[PET-MAD-S 1.6 (machine-learned potential)] Hf2Nb2Mo2C5 (Cm), +0.8% biaxial strain in the (001) plane: elastic strain energy = 1.966 meV per atom, mean in-plane stress σ∥ (positive = tensile) = 3.208 GPa
[PBEsol] wurtzite ZnO, -3% biaxial strain in the (0001) plane: elastic strain energy = 15.96 meV per atom, mean in-plane stress σ∥ (positive = tensile) = -6.562 GPa
[SevenNet-0 (machine-learned potential)] Mn2PI (Cm, monoclinic), -3% uniaxial strain along [100]: elastic strain energy = 2.997 meV per atom, uniaxial stress (+ tensile, − compressive) = -1.678 GPa
[PBEsol] In6PNAs4 (Pmm2, orthorhombic), +1.2% biaxial strain in the (001) plane: elastic strain energy = 1.673 meV per atom, mean in-plane stress σ∥ (positive = tensile) = 0.919 GPa
[PBE] InAlAsSb (R3m, rhombohedral), -3.6% biaxial strain in the (0001) plane: elastic strain energy = 27.09 meV per atom, mean in-plane stress σ∥ (positive = tensile) = -4.286 GPa
[PBE] GeSe, two-dimensional structure, +2.25% uniaxial strain along a shortest lattice vector, other dimensions held: elastic strain energy = 2.654 meV per atom, uniaxial stress as force per unit width (positive for tension) = 1.028 N/m
[PBEsol] Na2PtO2 (Immm), +1.5% uniaxial strain along [001]: elastic strain energy = 0.769 meV per atom, uniaxial stress (+ tensile, − compressive) = 1.470 GPa
[MACE-MPA-0 (machine-learned potential)] SrAuMnAs2 (I-4m2), +3.6% shear strain between [001] and [100]: elastic strain energy = 1.021 meV per atom, τ_shear = 0.416 GPa
[PBEsol] tetragonal Zn3P2, +3% biaxial strain in the (100) plane, other dimensions held: elastic strain energy = 16.22 meV per atom, mean in-plane stress σ∥ (positive = tensile) = 4.718 GPa
[MACE-MPA-0 (machine-learned potential)] InGaPAs (R3m), -1.5% biaxial strain in the (0001) plane: elastic strain energy = 4.960 meV per atom, mean in-plane stress σ∥ (positive = tensile) = -2.149 GPa
[SevenNet-0 (machine-learned potential)] Sc2TaNbSe6 (R3, rhombohedral), +1% biaxial strain in the (0001) plane: elastic strain energy = 1.413 meV per atom, mean in-plane stress σ∥ (positive = tensile) = 0.978 GPa
[CHGNet 0.3.0 (machine-learned potential)] PdNiGe2 (P2_1/m, monoclinic), -1.5% biaxial strain in the (010) plane: elastic strain energy = 1.556 meV per atom, mean in-plane stress σ∥ (positive = tensile) = -0.958 GPa
[Stillinger-Weber (force field)] ordered ZnSe0.5Te0.5 (R3m, rhombohedral), +2% uniaxial strain along [0001]: elastic strain energy = 3.007 meV per atom, uniaxial stress (+ tensile, − compressive) = 1.823 GPa
[PBE+U] ordered Hg0.5Zn0.5S (P3m1, trigonal), -2.4% biaxial strain in the (0001) plane: elastic strain energy = 8.869 meV per atom, mean in-plane stress σ∥ (positive = tensile) = -2.428 GPa
[PBEsol] WN2 (Fd-3m, cubic), +4.5% uniaxial strain along [001]: elastic strain energy = 9.639 meV per atom, uniaxial stress (+ tensile, − compressive) = 2.831 GPa
[MACE-MPA-0 (machine-learned potential)] GeSi2 (I-4m2, tetragonal), +0.5% biaxial strain in the (001) plane: elastic strain energy = 0.393 meV per atom, mean in-plane stress σ∥ (positive = tensile) = 0.591 GPa